Calculated properties

In the lab, RhAs3 (Im-3) shows a = 8.453 Å (CoAs3 type (D02)). We ran vdW-DF-cx on RhAs3 (Im-3) and found that its lattice constant a is 8.476 Å.